Calculated properties

Within GGA-PBE, TiSi<sub>2</sub>TaC<sub>4</sub> (P3m1, no. 156) (under uniaxial strain of +3% in the [0001] direction) is found to have an electronic DOS in a window of about ±0.2 eV centered on the Fermi energy of 0.287 states/eV per atom, a strain energy of 9.913 meV atom⁻¹ and a σ<sub>uniaxial</sub> (tensile > 0) of 8.994 GPa.
Within DFT-LDA, MnAg (Pm-3m, no. 221) (remark: not the ground state) is found to have an electronic DOS in a window of about ±0.2 eV centered on the Fermi energy of 0.907 states/eV per atom, a mean magnitude of the group velocity on the Fermi surface of 3.984 10⁵ m/s, a DOS spin polarization near E<sub>F</sub> of -60.34 % and a largest single-site spin moment (m<sub>max</sub>) of 3.619 μ_B.
TaVW<sub>2</sub> (Pmmm, no. 47) was studied in vdW-DF, where its electronic DOS in a window of about ±0.2 eV centered on the Fermi energy equals 0.969 states/eV per atom and its mean magnitude of the group velocity on the Fermi surface equals 4.714 10⁵ m/s.
Within DFT-LDA, Pb<sub>2</sub>Si<sub>3</sub>C<sub>4</sub>Ge (R3m, no. 160) is found to have an electronic DOS in a window of about ±0.2 eV centered on the Fermi energy of 0.188 states/eV per atom.
wurtzite gallium bismide was studied in GGA-PBEsol (remark: doubtful), where its electronic DOS in a window of about ±0.2 eV centered on the Fermi energy equals 0.065 states/eV per atom.
Within vdW-DF-cx, Ti<sub>4</sub>NbN<sub>5</sub> (I4/m, no. 87) ((001) plane strained biaxially by +3%) is found to have an electronic DOS in a window of about ±0.2 eV centered on the Fermi energy of 0.409 states/eV per atom.
Ti4Fe2O (C2/m) (+1.5% biaxial strain in the (001) plane, other dimensions held) was studied in GGA-PBE (remark: doubtful), where its electronic DOS in a window of about ±0.2 eV centered on the Fermi energy equals 0.955 states/eV per atom, its strain energy equals 6.141 meV atom⁻¹ and its mean in-plane stress (negative in compression) equals 4.858 GPa.
Within GGA-PBE, Ge<sub>4</sub>SnC<sub>3</sub> (P3m1, no. 156) ((0001) plane strained biaxially by +0.5%) is found to have an electronic DOS in a window of about ±0.2 eV centered on the Fermi energy of 0.220 states/eV per atom, a strain energy of 0.485 meV atom⁻¹ and a mean in-plane stress (negative in compression) of 0.983 GPa.
In experiments on MnNi3 (Pm-3m), the ordered moment is 3.15 μB (for Mn, atomically ordered alloy, approximate value). Cu3Au-type MnNi<sub>3</sub> was studied in DFT-LDA, where its electronic DOS in a window of about ±0.2 eV centered on the Fermi energy equals 1.274 states/eV per atom, its mean magnitude of the group velocity on the Fermi surface equals 2.192 10⁵ m/s, its DOS spin polarization near E<sub>F</sub> equals 13.42 % and its largest single-site spin moment (m<sub>max</sub>) equals 2.949 μ_B.
Within r2SCAN meta-GGA, InH<sub>2</sub>Cl (P6/mmm, no. 191) is found to have an electronic DOS in a window of about ±0.2 eV centered on the Fermi energy of 0.143 states/eV per atom.
Within DFT-LDA, Zn<sub>2</sub>PH (P-6m2, no. 187) (under 4 GPa pressure) is found to have an electronic DOS in a window of about ±0.2 eV centered on the Fermi energy of 0.082 states/eV per atom.
Hf<sub>2</sub>HF (P-4m2, no. 115) (under 6 GPa pressure) was studied in AM05, where its electronic DOS in a window of about ±0.2 eV centered on the Fermi energy equals 0.480 states/eV per atom and its mean magnitude of the group velocity on the Fermi surface equals 3.364 10⁵ m/s.